DFT results

When a surface O atom (bonded to 2 Hf, and to Si of the adsorbate; 0.1 Å below the adsorbate-free surface's top heavy atom; one of 2 alike) beside reacted trisilylamine (split into H8NSi3 (on Hf and O) and H (on Hf)) on pristine (001) facet of m-HfO2 (at a coverage of 0.95/nm²) is calculated with r2SCAN on r2SCAN+rVV10 geometries (remark: the surface is metastable, as it has a lower form; other products may be lower), the Bader charge of O (ground state) is -1.48 e, the Bader charge of O (with the core hole, counting its charge) is -0.89 e and the range of the initial-state O 1s shifts over the like atoms (highest less lowest) is 0.06 eV.